DFT results

rev-vdW-DF2 gives the Ag_Ti defect 5.1 Å beneath the Si/Ti-terminated (0001) surface of Ti5Si3 (remark: not fully relaxed) a h_Ag above the clean-surface top atomic plane of -5.11 angstrom, an Ag displacement from the ideal lattice site of 0.11 angstrom, a minimum Ag–Si interatomic distance of 2.62 angstrom, a minimum Ag–Ti interatomic distance of 3.06 angstrom, a Bader charge of the silver atom of -0.57 e and a max. host atom displacement of 0.20 angstrom.